Computed values

Interstitial Mo in α-AlF3 in R-3c was studied in hybrid DFT (HSE06) (remark: a lower state may be missing; less sure for a partly filled d or f shell; a charge may not be stable; the host's gap may be too narrow; this method missed its lab check), where its E<sub>CBM</sub> - E(2−/3−) equals 0.13 eV.
a C dangling bond (backed by three Si, a C adatom on the hollow site) with added H near the interface of SiO2 on the polar faces of 4H-SiC (model 3) (0.4 Å deep in amorphous SiO<sub>2</sub> measured from interface 1, SiO<sub>2</sub> on the (0001) Si face of 4H-SiC) was studied in HISS (remark: one site in one model; a lower structure may be missing; the same calculation in HSE06 missed its lab check), where its passivation reaction energy E<sub>r</sub> w.r.t. H<sub>2</sub> molecules, with the Fermi energy at the centre of the 4H-SiC band gap (negative values exothermic) equals -2.49 eV.
the transition state for gas-phase abstraction from Ga(CH<sub>3</sub>)<sub>3</sub> by atomic bromine to give Ga(CH<sub>2</sub>)(CH<sub>3</sub>)<sub>2</sub> and HBr (along the doublet reaction coordinate) was studied in ωB97X-D3(BJ), where its modulus of the imaginary frequency ω‡ equals 67 cm-1, its r(Ga–Br) for the extra bond linking the two reactants equals 3.03 Å, its Mayer bond order (MBO) of the additional Ga–Br bond linking the reactants equals 0.15, its overall charge on the first reactant's atoms by Hirshfeld (stockholder) partitioning equals -0.01 e and its fragment spin population of reactant 1 equals 0.96.
the Ru-decorated Σ17 (410)[001] symmetric tilt GB in face-centred cubic Cu (substitutional (Cu replaced), solute loading 3.79 atoms per nm²) was studied in DFT (r2SCAN), where its d<sub>min</sub>(Ru-Cu) equals 2.61 Å, its q<sub>Bader</sub>(Ru solute) equals 0.01 e and its increase in normal expansion over the pure, solute-free grain boundary equals -0.04 Å.
The (111) face of PbS (lead sulfide) in Fm-3m (17.3 Å slab with stepped termination, surface cell a = 8.45 Å, b = 8.45 Å, γ = 60°, one of its two surfaces, outermost Pb site) was studied in DFT (r2SCAN) (remark: may depend on the slab's thickness), where its Bader charge equals 0.94 e and its shortest Pb-S interatomic distance equals 2.701 Å.
a freestanding (001)-oriented antipolar Pbca ZrO<sub>2</sub> thin film with a thickness of 6 cation layers (bare surfaces, (hkl) referred to 10.1 × 5.3 × 5.1 Å, 1 Ge-for-Zr substitution per 53 Å² cell, dopants in the second cation layer) was studied in r²SCAN+rVV10 (remark: not checked against measurements), where its Ge doping energy ΔE with uptake of GeO<sub>2</sub> (rutile) and release of ZrO<sub>2</sub> (monoclinic) equals 0.450 eV per Ge and its change in the vacuum level difference across the slab relative to the undoped slab (surface closer to the dopants minus surface farther away) equals 0.96 eV.
CH2CH(CH2)O adsorbed on Rh(100) was studied in optB88-vdW//rev-vdW-DF2 (remark: the same calculation in rev-vdW-DF2 missed its lab check), where its formation energy E<sub>f</sub> with respect to gaseous CH<sub>4</sub>, H<sub>2</sub>O and H<sub>2</sub> equals 2.31 eV.
Within HSE06 ΔSCF on r²SCAN+rVV10 geometries, a C atom (in C6H16HfN2; bonded to 2 H, N and C; one of 2 alike) of the adsorbed product of the step O-H* + O-Hf(NEtMe)3* → (O)2Hf(NEtMe)2* + HNEtMe (earlier: Hf(NEtMe)4 binds at O-H and loses NEtMe as HNEtMe) on hydroxylated monoclinic ZrO2(001), with 7.5 bridging OH per nm² (coverage 0.93 per nm²) (remark: not checked against measurements; the product may have lower forms) is found to have a C 1s binding energy shift relative to C bonded to 2 H, N and C in gas-phase Hf(NEtMe)4 of -0.45 eV.